| compound | symmetry | system | method | result |
|---|---|---|---|---|
| TaHfB$_4$ | P6/mmm, #191 | in the HfZrB$_4$ lattice | r2SCAN | avg. NN distance r$_{NN}$ 2.056 angstrom; average Ta-site bond length (12 nearest neighbors) 2.497 angstrom |
| tantalum arsenide (TaAs) | I4$_1$md, #109 | applied [001]–[110] shear of +4.5% | r2SCAN | avg. NN distance r$_{NN}$ 2.590 angstrom; smallest first-neighbour distance of tantalum 2.590 angstrom; longest Ta–neighbour distance in the first coordination sphere 2.635 angstrom |
| In$_2$AuTi | P4/mmm, #123 | under uniaxial strain of -3.6% in the [001] direction, other dimensions fixed | r2SCAN | avg. NN distance r$_{NN}$ 2.927 angstrom; smallest first-neighbour distance of titanium 2.927 angstrom; longest Ti–neighbour distance in the first coordination sphere 3.058 angstrom |
| AlPtSr$_2$ | R3m, #160 | under uniaxial strain of +2% in the [11$\bar{2}$0] direction, other dimensions fixed | r2SCAN | avg. NN distance r$_{NN}$ 2.896 angstrom; smallest first-neighbour distance of aluminum 2.517 angstrom; longest Al–neighbour distance in the first coordination sphere 2.534 angstrom |
| Mg2ZnO3 | Cc | +2.4% biaxial strain in the (001) plane, other dimensions held | r2SCAN | avg. NN distance r$_{NN}$ 1.995 angstrom; smallest first-neighbour distance of zinc 2.009 angstrom; longest Zn–neighbour distance in the first coordination sphere 2.017 angstrom |
| Mg$_5$BaP$_4$ | P$\bar{3}$m1, #164 | under uniaxial strain of +2.25% in the [1$\bar{1}$00] direction, other dimensions fixed | r2SCAN | avg. NN distance r$_{NN}$ 2.691 angstrom; smallest first-neighbour distance of phosphorus 2.593 angstrom; longest P–neighbour distance in the first coordination sphere 2.982 angstrom |
| CuCa | Cmcm, #63 | in the SrCu lattice | r2SCAN | avg. NN distance r$_{NN}$ 2.761 angstrom; average Ca-site bond length (6 nearest neighbors) 3.207 angstrom |
| Pd3Zn | Pmmm | on the lattice of Rh3Zn | r2SCAN | avg. NN distance r$_{NN}$ 2.628 angstrom; average Pd-site bond length (12 nearest neighbors) 2.687 angstrom |
| Mn$_2$Ge | P6$_3$/mmc, #194 | applied [0001]–[11$\bar{2}$0] shear of +3% | r2SCAN | avg. NN distance r$_{NN}$ 2.515 angstrom; smallest first-neighbour distance of germanium 2.451 angstrom; longest Ge–neighbour distance in the first coordination sphere 2.815 angstrom |
| MgZnI2 | P63/mmc | on the lattice of MgHgI2 | r2SCAN | avg. NN distance r$_{NN}$ 3.213 angstrom; average Zn-site bond length (8 nearest neighbors) 4.130 angstrom |
| ZnNb$_4$SiC$_2$ | P$\bar{6}$m2, #187 | in the Nb$_4$ZnAlC$_2$ lattice | PBEsol | avg. NN distance r$_{NN}$ 2.335 angstrom; average Si-site bond length (12 nearest neighbors) 2.923 angstrom |
| Pb$_2$Zn$_4$Se$_4$TeS | Cm, #8 | in the Zn$_4$Hg$_2$Se$_4$TeS lattice | r2SCAN | avg. NN distance r$_{NN}$ 2.503 angstrom; average Pb-site bond length (4 nearest neighbors) 2.886 angstrom |
| Sc$_2$S$_2$Te | Immm, #71 | (100) biaxial strain, ε$_∥$ = +4.5%, ε$_⊥$ = 0 | r2SCAN | avg. NN distance r$_{NN}$ 2.652 angstrom; smallest first-neighbour distance of sulfur 2.570 angstrom; longest S–neighbour distance in the first coordination sphere 2.697 angstrom |
| Cd$_4$MgSe$_5$ | R3m, #160 | (0001) biaxial strain, ε$_∥$ = +2.4%, ε$_⊥$ = 0 | HSE06 | avg. NN distance r$_{NN}$ 2.670 angstrom; smallest first-neighbour distance of selenium 2.606 angstrom; longest Se–neighbour distance in the first coordination sphere 2.701 angstrom |
| thortveitite-type Sc2Ge2O7 | C2/m | +3% biaxial strain in the (100) plane, other dimensions held | r2SCAN | avg. NN distance r$_{NN}$ 1.830 angstrom; smallest first-neighbour distance of scandium 2.115 angstrom; longest Sc–neighbour distance in the first coordination sphere 2.217 angstrom |
| strontium hexafluoroplumbate (SrPbF$_6$) | R$\bar{3}$, #148 | applied [1$\bar{1}$00]–[11$\bar{2}$0] shear of +4.5% | r2SCAN | avg. NN distance r$_{NN}$ 2.112 angstrom; smallest first-neighbour distance of lead 2.067 angstrom; longest Pb–neighbour distance in the first coordination sphere 2.074 angstrom |
| SnCdPb$_3$S$_5$ | R3m, #160 | under uniaxial strain of +1% in the [0001] direction, other dimensions fixed | HSE06 | avg. NN distance r$_{NN}$ 2.896 angstrom; smallest first-neighbour distance of tin 2.901 angstrom; longest Sn–neighbour distance in the first coordination sphere 2.926 angstrom |
| Zn$_3$Ni$_3$Si | R$\bar{3}$m, #166 | in the Ni$_3$Zn$_3$Ga lattice | r2SCAN | avg. NN distance r$_{NN}$ 2.444 angstrom; average Si-site bond length (6 nearest neighbors) 2.444 angstrom |
| RhW$_4$ | R$\bar{3}$m, #166 | in the Nb$_4$Rh lattice | r2SCAN | avg. NN distance r$_{NN}$ 2.723 angstrom; average W-site bond length (8 nearest neighbors) 2.801 angstrom |
| AlWS$_4$ | Cmmm, #65 | applied [100]–[001] shear of +5.4% | PBEsol | avg. NN distance r$_{NN}$ 2.324 angstrom; smallest first-neighbour distance of sulfur 2.267 angstrom; longest S–neighbour distance in the first coordination sphere 2.495 angstrom |
| In2Al2AsSb3 | R3m | on the lattice of In2Al2PSb3 | r2SCAN | avg. NN distance r$_{NN}$ 2.636 angstrom; average As-site bond length (4 nearest neighbors) 2.573 angstrom |
| rutile niobium dioxide | - | in the MoO$_2$ lattice | r2SCAN | avg. NN distance r$_{NN}$ 1.991 angstrom; average Nb-site bond length (6 nearest neighbors) 2.029 angstrom |
| AcRbSe$_2$ | P6$_3$/mmc, #194 | in the RbAcTe$_2$ lattice | r2SCAN | avg. NN distance r$_{NN}$ 3.403 angstrom; average Se-site bond length (6 nearest neighbors) 3.563 angstrom |
| MnAu5 | Cmmm | on the lattice of MnPd5 | r2SCAN | avg. NN distance r$_{NN}$ 2.731 angstrom; average Au-site bond length (12 nearest neighbors) 2.765 angstrom |